Computed values

4H-SiC (space group P6₃mc) in which Al replaces 2.08% of the Si atoms (1.0×10²¹ cm⁻³), charge-neutral periodic doping, hexagonal site bonded to 4 carbon atoms, cell fixed to the undoped r2SCAN lattice, dopant site symmetry 3m, no spin-orbit interaction by HSE06 on r²SCAN geometries (remark: not checked against measurements; another form is close in energy, and other methods may prefer it) → Fermi level below the valence band edge 0.167 eV, Fermi level below the conduction band edge 3.239 eV
P-4m2 Si3Ge with 3.8×10²⁰ B atoms/cm³ occupying 3.12% of the Ge positions, ordered alloy, periodic dopants in charge state q = 0, undoped lattice parameters from r2SCAN, w/o SOC by LAK on r²SCAN geometries (remark: not checked against measurements) → Fermi level below the valence band edge (undoped host with as many holes in jellium) 0.182 eV
Si (Fd-3m) with Al on 1.85% of the Si sites (9.2×10²⁰ cm⁻³), periodic array of neutral dopants, at the undoped r2SCAN lattice, no spin-orbit coupling by HSE06 on r²SCAN geometries (remark: not checked against measurements) → Fermi level below the valence band edge (undoped host with as many holes in jellium) 0.294 eV
As-substituted 2H-WSe2 (P63/mmc, 2.08% of Se replaced, N_As = 6.7×10²⁰ cm⁻³), bulk layered material, ordered neutral dopants, lattice constants fixed at pristine r2SCAN+rVV10 values, SOC neglected by LAK on r²SCAN+rVV10 geometries (remark: not checked against measurements) → Fermi level below the valence band edge (undoped host with as many holes in rigid bands) 0.300 eV, density of states at the Fermi level (undoped host with as many holes in rigid bands) 5.2e+21 per eV per cm³